Simulation summary

| Crystal | Space group | Method | Result |
|---|---|---|---|
| BaSrMgF6 | P-31c | r2SCAN | hole mass (in the ab plane) 13 m_e; hole mass (along c) 8.0 m_e |
| CsLi2BiI6 | R-3 | r2SCAN+rVV10 | hole mass (in the ab plane) 1.6 m_e; hole mass (along c) 47 m_e |
| RbLi2AsSe4 | I-42m | r2SCAN+rVV10 | hole mass (in the ab plane) 2.0 m_e; hole mass (along c) 1.9 m_e |
| NaSi | C2/c | r2SCAN | hole mass (along b) 0.30 m_e; hole mass (along [101]) 1.7 m_e; hole mass (at 5° from [10−1]) 27 m_e |
| Fr(O2)4 | Immm | r2SCAN | hole mass (along c) 16 m_e; hole mass (along b) 19 m_e; hole mass (along a) 29 m_e |
| InGeIrO6 | P-31c | r2SCAN | hole mass (in the ab plane) 0.72 m_e; hole mass (along c) 19 m_e |
| C15H16O5 | P-1 | r2SCAN+rVV10 | hole mass (at 17° from [01−1]) 9.5 m_e; hole mass (at 11° from [111]) 28 m_e |
| PaOSeI | R3m | r2SCAN+rVV10 | hole mass (in the ab plane) 0.55 m_e; hole mass (along c) 2.7 m_e |
| BaGaAlSe4 | P4/nbm | r2SCAN+rVV10 | hole mass (in the ab plane) 0.99 m_e; hole mass (along c) 1.2 m_e |
| FeCrO3 | R-3 | r2SCAN+U | hole mass (in the ab plane) 4.0 m_e; hole mass (along c) 3.7 m_e |
| C18H22I2N2O7 | C2 | r2SCAN+rVV10 | hole mass (along b) 4.9 m_e; hole mass (along c) 12 m_e |
| Rb2LiTiSb2 | Ibam | r2SCAN+rVV10 | hole mass (along c) 9.1 m_e; hole mass (along b) 14 m_e |
| Rb2Li14Pb3O14 | Immm | r2SCAN | hole mass (along a) 2.3 m_e; hole mass (along c) 5.5 m_e; hole mass (along b) 8.1 m_e |
| Cs2CeI4Cl2 | C2/m | r2SCAN+rVV10 | hole mass (along b) 0.70 m_e; hole mass (at 6° from a) 12 m_e; hole mass (at 6° from the normal to the ab plane) 35 m_e |
| CaRe2O8 | P-3m1 | r2SCAN+rVV10 | hole mass (in the ab plane) 6.4 m_e; hole mass (along c) 3.3 m_e |
| AgTaO3 | R-3c | r2SCAN | hole mass (in the ab plane) 2.3 m_e; hole mass (along c) 3.7 m_e |